First-principles data

shorted BaTiO₃-based FeCAP (P4mm phase, (001) orientation) with Pt(001) electrodes, 25 cation planes thick, ending in BaO, fcc Pt strained to fit the film, abrupt single-domain model, planes counted from the interface that the polarization points away from; r2SCAN+rVV10 (remark: not checked against measurements); density of states at the Fermi level in cation plane 19: 4.1e-08 per eV per cation; density of states at the Fermi level in cation plane 20: 2.6e-05 per eV per cation; density of states at the Fermi level in cation plane 21: 1.5e-06 per eV per cation; density of states at the Fermi level in cation plane 22: 0.00041 per eV per cation; density of states at the Fermi level in cation plane 23: 0.00013 per eV per cation; density of states at the Fermi level in cation plane 24: 0.0067 per eV per cation
Si(100)-(2×1), with one Cl on each dimer atom, surface Si atom (bonded to 3 Si, and to O of the adsorbate; 1.9 Å below the adsorbate-free surface's top heavy atom) beside reacted BuPO3H2 (bonded to the surface, from which Cl came loose), coverage 0.42 per nm²; HSE06 ΔSCF on r2SCAN+rVV10 geometries (remark: its lab check passed, but had no case like this; other products may be lower); core-level Si 2p3/2 binding energy (from the vacuum level of the adsorbate-free surface, calibrated to one measured line): 106.33 eV; core-level Si 2p3/2 binding-energy shift (relative to the substrate's own line): 1.26 eV
bare rutile SnO₂(110) slab, etch step NF3(g) → 2 F (each on 1 Sn) + NF (on 1 O) (NF3 breaking its N-F bond), 1.29 nm² cell; r2SCAN+rVV10 (remark: sensitive to the slab's thickness; so low a frequency is only rough); lower bound on the transition state's imaginary frequency: 136 cm-1
clean (001)-oriented monoclinic HfO₂ surface, F atom (bonded to W, and to Hf of the surface; F-W 1.96 Å, F-surface Hf 2.36 Å) of intact adsorbed WF6, coverage 0.95 per nm²; HSE06 ΔSCF on r2SCAN+rVV10 geometries (remark: not checked against measurements; the surface is metastable, as it has a lower form; at best metastable, as a reacted form is lower; a bond of the surface opens); core-level F 1s binding-energy shift (relative to F bonded to W in gaseous WF6): -1.72 eV